Hf3ZrN4 (C2/m), +3% uniaxial strain along [010] | DFT (r2SCAN) | longest N bond length in the first coordination shell: 2.328 angstrom | mean ε_trans: -0.826 %
hcp chromium metal | DFT-PBE | density ρ: 7.266 g/cm^3 | nearest-neighbor distance averaged over all atoms: 2.484 angstrom | unit-cell parameter a: 2.484 angstrom | c-axis length: 4.449 angstrom | Cr-site bond length averaged over the 12 nearest neighbours: 2.565 angstrom [measured: Cr (bcc, Im-3m): density = 7.19 g/cm³ (293 K)]